First-principles data

DFT-LDA predicts that Ag(Cu) in Cu₂ZnSnSe₄ (CZTSe) [I4̄2m, tetragonal] (1 out of 8) has a computed largest energy gap near the Fermi level of 0.417 eV and a computed energy gap between occupied and unoccupied states of 0.000 eV. When undoped Cu2ZnSnSe4 (kesterite) is measured, the band gap is 1.0 eV (direct). PET-OMat-S (machine-learned potential) predicts that Pd3NiSi3Ge [Pm] has a polycrystalline transverse sound velocity of 2.614 km s⁻¹ and an elastic-constant Debye temperature T_D of 356.3 K.